First-principles data

Task: estimate the MACE-MPA-0 (machine-learned potential) result for RbK4CuO2Te in P4/mmm.
Answer: elastic constant C44 4.06 GPa, Poisson's ratio (Voigt–Reuss–Hill average) 0.324, vL (polycrystal) 3.398 km s⁻¹, shear sound speed (polycrystalline) 1.736 km s⁻¹ and elastic Debye temperature θD 185.6 K

Q: What does r2SCAN give for CaAg2GaS4 in I-42m (at the lattice parameters of SrAg2GaS4)?
A: The average DOS within approximately ±0.2 eV of the Fermi level is 0.337 states/eV per atom.

Task: estimate the PBEsol result for In2AlGa3N6 in P1.
Answer: CBM effective mass 0.13 m_0

Task: estimate the HSE12s result for MoIr in P4/mmm.
Answer: average DOS within approximately ±0.2 eV of the Fermi level 0.362 states/eV per atom and average Fermi velocity 9.642 10⁵ m/s

Q: What does PBEsol give for MgTiCu2Ga2 in P-3m1?
A: The V/N is 14.9 Å³ per atom.

Task: estimate the BEEF-vdW result for B19 TiPd in Pmma.
Answer: average DOS within approximately ±0.2 eV of the Fermi level 1.319 states/eV per atom and average Fermi velocity 2.744 10⁵ m/s

Q: What does r2SCAN give for Pb3SnSe4 in R-3m (-1% biaxial strain in the (0001) plane)?
A: The strain perpendicular to the (0001) plane is 1.022 %.

Task: estimate the rVV10 result for PtS2Cl2 in C2/m.
Answer: V/N 21.3 Å³ per atom